OH⁻-induced Si–N bond scission at the SiF2-NH unit of the silicon nitride model ring SiF2NH(SiH2NH)3 in water, extra explicit waters: 3, etchant: 1 M, mechanism: associative | ωB97M-V/SMD//B3LYP-D4 (remark: this method missed its lab check; the change with temperature is unreliable; ωB97M-V's Si-N barriers are far below those from measured etch rates) | Gibbs energy barrier at 80 °C (largest rise from the reactants or any minimum reached first): 59.6 kJ/mol | log10 of the Eyring rate per bond in s⁻¹ (80 °C, 1 mol/L of etchant): 4.1
Mn_Al substitutional defect at the coincidence-site interface of Al3Sc(111) and N-terminated WC-structured TaN(0001), solute coverage 1 atom per 0.87 nm², 1:4 coincidence cell, 0° rotation, TaN strained -1.6% and -1.6% | r²SCAN (remark: this method missed its lab check; an idealized interface, with no sites tried inside the TaN; the conductor would break within itself first; the fracture surfaces are metastable) | Rice-Wang change in the work of separation per solute atom (negative if embrittling) (solute on the Al3Sc fracture surface): 0.40 eV | change in the work of separation per area (solute on the Al3Sc fracture surface): 0.07 J/m²
amorphous Ga2O3, O atom (bonded to 3 Ga; 3.92 Å from the defect) at an O vacancy (charge 0; the missing O was bonded to 3 Ga; nearest metals Ga at 2.1 Å, Ga at 2.1 Å, Ga at 2.3 Å, Ga at 3.0 Å and Ga at 3.2 Å) | r²SCAN (remark: such values missed their lab check; a learned potential made the glass) | quadrupole coupling C_Q of ¹⁷O: 5.98 MHz | field-gradient asymmetry η: 0.27
In-Ga-Zn oxide (amorphous, 1:3:6 metal atomic ratio), Ga atom (bonded to 4 O; 3.56 Å from the defect) at an O vacancy holding two H (charge 0; as two H on metals; the missing O was bonded to 1 Ga and 3 Zn; nearest metals Ga at 1.6 Å, Zn at 2.1 Å, Zn at 2.2 Å, Zn at 2.7 Å and Zn at 3.4 Å) | r²SCAN (remark: not checked against measurements; a learned potential made the glass; with the core hole its sign may differ) | initial-state Ga 1s binding-energy shift (relative to its element's mean in the defect-free film): -0.30 eV | initial-state Ga 1s binding-energy shift (relative to the same atom without the defect): -0.21 eV
AlN (10-10) surface, bare before adsorption, with 8.6 × 10¹⁴ Cl atoms/cm² adsorbed, cell area 0.93 nm² | r2SCAN+rVV10 (remark: a rebuilt layer, which a real surface needn't reach) | mean Bader charge (added Cl bonded to 2 Al): -0.85 e | mean Cl-Al bond length (added Cl bonded to 2 Al): 2.326 Å
cubic gold (Fm-3m, No. 225), substitutional Ge (Au site) at the 1/2⟨110⟩ dislocation of 60° character, b = 1/2⟨110⟩, ξ ∥ ⟨110⟩, (111) glide plane, defect repeated periodically every 8.7 Å along the line | r2SCAN on PBEsol geometries (remark: this method missed its lab check in other metals) | binding energy to the dislocation (positive if they attract): 0.13 eV
gaseous Cd2Br4 in the saturated vapor over solid CdBr2, layered structure, space group R-3m, 1 formula unit per primitive cell | rev-vdW-DF2 (remark: this method missed its lab check on differences between like compounds; melting and decomposition are ignored; the volume may be wrong, to judge by measurements; this functional's sublimation energies depend on the pseudopotentials) | mole fraction (at the temperature where the vapor pressure is 1 Torr): 0.0027
diamond cubic Si (Fd-3m), Ga on Si's site next to interstitial Ni, charge 0, spin 1/2, about Cs symmetry, nucleus: Si with 1 Ni at 2.31 Å and 4 Si at 2.35 to 2.46 Å, 2.31 Å from the atom with the most spin | HSE06 (remark: the isotropic part lacks core polarization) | isotropic ²⁹Si hyperfine coupling a: -12.4 MHz | axial ²⁹Si hyperfine coupling b (A∥ = a + 2b): -10.7 MHz